Formula & Space group & Theory & Remark & Result \\
\hline
intermetallic Ce$_{2}$UOs$_{3}$ & No. 166 & r²SCAN & - & L* (CIELAB colour) 80; a* (CIELAB colour) 0.00; b* value -2; C* (CIELAB color) 2 \\
ScZnGe (scandium zinc germanide) & No. 62 & r²SCAN & - & scandium electric field gradient (V$_{zz}$) -0.92 ×10²¹ V/m²; asymmetry parameter of the electric field gradient at Sc 0.11; absolute value of the nuclear quadrupole coupling constant of scandium 4.89 MHz; highest-frequency Sc NQR line 1.05 MHz; zinc electric field gradient (V$_{zz}$) 2.41 ×10²¹ V/m²; asymmetry parameter of the electric field gradient at Zn 0.17 \\
C$_{12}$H$_{32}$O$_{22}$Yb$_{2}$ & No. 2 & r²SCAN+rVV10 & - & net magnetic moment μ 0.01 μ_B/atom \\
Sr2UNpS6 & P21/c & r²SCAN+rVV10 & - & ΔE$_{f}$ -2.08 eV atom⁻¹ \\
intermetallic NbCo$_{2}$Pd & No. 123 & r²SCAN & - & Nb 4d partial density of states at the Fermi level per eV per Nb atom 0.19; Co 3d partial density of states at the Fermi level per eV per Co atom 0.39; Pd 4d partial density of states at the Fermi level per eV per Pd atom 0.10 \\
Ba4Zn3Al & Pmm2 & r²SCAN & metallic, and in good metals electrons carry most of the heat & bulk-to-shear modulus ratio 2.15; longitudinal speed of sound 2.89 km s⁻¹; transverse sound velocity 1.55 km s⁻¹; mean sound velocity v$_{m}$ 1.73 km s⁻¹; Debye temp. 157 K; κ$_{L}$,min 0.31 W m-1 K-1 \\
SrMgPdSi2 & I-4m2 & r²SCAN & - & reflectivity for light of wavelength 450 nm 44 %; reflectivity for light of wavelength 550 nm 42 %; reflectivity for light of wavelength 633 nm 38 %; reflectivity for light of wavelength 650 nm 37 % \\
intermetallic Cr$_{5}$Os & No. 123 & r²SCAN & - & mean imaginary dielectric constant ε₂ due to interband transitions at wavelengths of 800 to 2500 nm 26 \\